Computed values

We ran rev-vdW-DF2 on subsurface interstitial N under the ferromagnetic Ni(111) surface (2.1 N atoms/nm², most stable site 2.15 to 4.3 Å deep) and found that its vertical position of N above the clean surface's outermost atoms is -2.96 Å, its distance from the nitrogen atom to its nearest nickel neighbor is 1.83 Å, its q_Bader(N) is -0.95 e and its change in the total magnetic moment of the slab is -2.6 μB.
When the transition state for diffusion of N into the stepped Rh(211) surface (the most weakly bound atom of an adsorbed layer of 5.6 N atoms/nm² (4 per cell), with the others left on the surface, between its most stable site on the surface and that up to 2.15 Å deep) is calculated with rev-vdW-DF2, the vertical position of N above the clean surface's outermost atoms is -0.03 Å, the distance from the nitrogen atom to its nearest rhodium neighbor is 1.82 Å, the nearest-neighbor N–N distance between this atom and the rest of the layer is 3.01 Å and the q_Bader(N) is -0.73 e.
When the transition state for diffusion of N into the Al/Rh-terminated RhAl(110) surface (the most weakly bound atom of an adsorbed layer of 5.3 N atoms/nm² (4 per cell), with the others left on the surface, between its most stable site on the surface and that up to 2.15 Å deep) is calculated with rev-vdW-DF2 (remark: the highest saddle may be that of a move along the surface), the vertical position of N above the clean surface's outermost atoms is 1.32 Å, the distance from the nitrogen atom to its nearest aluminum neighbor is 1.85 Å, the distance from the nitrogen atom to its nearest rhodium neighbor is 1.88 Å, the nearest-neighbor N–N distance between this atom and the rest of the layer is 3.05 Å and the q_Bader(N) is -1.15 e.
When N at a subsurface interstitial site of Si-terminated NbSi2(10-12) (1.0 N atoms/nm², most stable site 2.15 to 4.3 Å deep) is calculated with rev-vdW-DF2, the vertical position of N above the clean surface's outermost atoms is -4.41 Å, the distance from the nitrogen atom to its nearest silicon neighbor is 1.73 Å, the distance from the nitrogen atom to its nearest niobium neighbor is 2.02 Å and the q_Bader(N) is -2.05 e.